DFT results

Q: What does DFT-r2SCAN give for cobalt substituted for copper at the (112)[1-10] symmetrical tilt grain boundary in theta-CuAl2 (substitutional at the most open Cu site, one solute per 0.83 nm²) (remark: not checked against measurements)?
A: The ΔE_seg from a substitutional site in bulk CuAl2 (negative = attractive) is 0.10 eV.